Lu3CP (Cmcm) / r²SCAN / density ρ: 9.921 g/cm³ / avg. NN distance r_NN: 2.474 angstrom / unit-cell parameter a: 3.668 angstrom / unit-cell parameter b: 11.55 angstrom / unit cell dimension c: 8.973 angstrom / mean distance between the lutetium site and the 2 closest atoms: 2.408 angstrom